Simulation summary

Sn (I41/amd), white-tin-type structure, in shear on (110) along [001], other stresses relaxed
functional: r²SCAN
shear modulus (at small strain): 27.3 GPa

NbAl3 (I4/mmm), D022 structure, in shear on (001) along [110], other stresses relaxed
functional: r²SCAN
shear modulus (at small strain): 116 GPa

boron arsenide (F-43m), pure shear stress on the (111) plane in the [1-10] direction
functional: r²SCAN
shear modulus (at small strain): 123 GPa

nickel trialuminide (Pnma), cementite structure with lattice parameters c < a < b, shear on the (010) plane in the [001] direction, remaining stresses relaxed to zero
functional: r²SCAN
shear modulus (at small strain): 91 GPa